Calculated properties

Task: estimate the ωB97M-V/SMD//B3LYP-D4 with 12 explicit outer waters result for the aqueous [Ce(C$_2$H$_4$NO$_2$)(OH)(H$_2$O)$_5$]⁺ ion (dodecahedral, doublet, ligand bound by 1 amine N and 1 carboxyl O; ligand, in any protonation state: glycinate).
Answer: total IAO charge on the outer water molecules 0.08 e

Task: estimate the r2SCAN on HSE06 geometries result for a pair made of P incorporated on the N sublattice and a vacant N site ($\mathrm{P_{N}}$–$\mathrm{Va_{N}}$) in alpha-gallium nitride (charge 0, spin 1/2, about Cs symmetry, nucleus: Ga with 4 N at 1.93 to 1.94 Å, 6.19 Å from the atom with the most spin) (remark: the isotropic part lacks core polarization; in a test radical the isotropic part was over 25% off the all-electron value).
Answer: ⁶⁹Ga isotropic hyperfine coupling 65.9 MHz and Ga-69 dipolar hyperfine constant A$_{dip}$ (A∥ = A$_{iso}$ + 2A_dip) 5.19 MHz